We ran HISS on Ru on Hf's site in monoclinic HfO2 (space group P21/c) (net spin 1 μB at charge -1 and 0 μB at charge -2) (remark: this method missed its lab check) and found that its double acceptor level (1−/2−) above Ev is 4.72 eV and its double acceptor level (1−/2−) below Ec is 1.86 eV.

When a single Ti atom adsorbed on a free-standing 2H-WS2 monolayer at +4% biaxial strain is calculated with r2SCAN+rVV10 + spin-orbit coupling (remark: such values missed their lab check), the double donor level (2+/1+) above Ev is -0.38 eV, the double donor level (2+/1+) below Ec is 1.37 eV, the (+2/+1) charge transition level relative to the vacuum level is -6.05 eV, the donor level (1+/0) above Ev is 0.20 eV, the donor level (1+/0) below Ec is 0.79 eV and the (+1/0) charge transition level relative to the vacuum level is -5.48 eV.

We ran r2SCAN+rVV10 on O-substitutional N in freestanding ML SnO (remark: such values missed their lab check) and found that its donor level (1+/0) above Ev is -0.05 eV, its donor level (1+/0) below Ec is 3.47 eV, its (+1/0) charge transition level relative to the vacuum level is -5.90 eV, its acceptor level (0/1−) above Ev is 1.16 eV, its acceptor level (0/1−) below Ec is 2.26 eV and its (0/-1) charge transition level relative to the vacuum level is -4.69 eV.

We ran G0W0 from r2SCAN + r2SCAN relaxation energies on tantalum at the silicon position in β-Si3N4 (remark: spin-orbit coupling matters here, and is left out; less sure for a partly filled d or f shell; the host's gap may be too narrow; not converged with the cell's size; not checked against measurements) and found that its donor level (1+/0) above Ev is 3.43 eV and its acceptor level (0/1−) above Ev is 4.63 eV.

We ran r2SCAN with HSE06 band edges on antimony at the aluminum position in ordered In0.125Al0.875N (space group Cm, no. 8) (an ordered alloy, on the 2a site with 4 N neighbours at a mean 1.91 Å) (remark: a charge may not be stable; the host's gap may be too narrow) and found that its acceptor level (0/1−) above Ev is 4.45 eV and its acceptor level (0/1−) below Ec is 0.08 eV.

We ran DFT-r2SCAN on an excess Mo atom in non-crystalline Al2O3 (mean over cells' lowest sites) (remark: not checked against measurements; a learned potential made the glass) and found that its transition level (4+/3+) above Ev is 1.11 eV, its triple donor level (3+/2+) above Ev is 2.68 eV and its transition level (2+/0) above Ev is 3.25 eV.

When substitutional defect N_S in an unsupported 2H-MoS2 sheet one monolayer thick is calculated with DFT-HSE06 (remark: such values missed their lab check), the donor level (1+/0) above Ev is -0.03 eV, the donor level (1+/0) below Ec is 2.26 eV, the (+1/0) charge transition level relative to the vacuum level is -6.41 eV, the acceptor level (0/1−) above Ev is 1.12 eV, the acceptor level (0/1−) below Ec is 1.10 eV and the (0/-1) charge transition level relative to the vacuum level is -5.26 eV.

When boron in an interstitial position in rutile SnO2 is calculated with r2SCAN with HSE06 band edges + a hydrogenic model with r2SCAN's band mass (remark: a lower state may be missing; the host's gap may be too narrow), the double donor level (2+/1+) above Ev is 2.75 eV, the double donor level (2+/1+) below Ec is 0.10 eV, the donor level (1+/0) above Ev is 2.83 eV and the donor level (1+/0) below Ec is 0.02 eV.

We ran DFT-HSE06 on substitutional defect Os_Mo in an unsupported 2H-MoSe2 sheet one monolayer thick (remark: a charge is only barely stable; such values missed their lab check) and found that its double donor level (2+/1+) above Ev is 0.05 eV, its double donor level (2+/1+) below Ec is 1.93 eV and its (+2/+1) charge transition level relative to the vacuum level is -5.67 eV.

We ran DFT-HSE06 on tungsten in an interstitial position in Ge-I (remark: an unsure finite-size correction; a lower state may be missing; spin-orbit coupling matters here, and is left out; less sure for a partly filled d or f shell; this method missed its lab check) and found that its donor level (1+/0) above Ev is 0.46 eV and its donor level (1+/0) below Ec is 0.30 eV.

When indium at the silicon position in 3C-SiC is calculated with DFT-HSE06 (remark: may be too deep; a less sure level; not checked against measurements), the acceptor level (0/1−) above Ev is 0.53 eV and the acceptor level (0/1−) below Ec is 1.69 eV.

We ran r2SCAN with HSE06 band edges on boron at the magnesium position in periclase (MgO) (remark: the host's gap may be too narrow; this method missed its lab check) and found that its donor level (1+/0) above Ev is 5.52 eV, its donor level (1+/0) below Ec is 1.02 eV, its acceptor level (0/1−) above Ev is 6.27 eV and its acceptor level (0/1−) below Ec is 0.26 eV.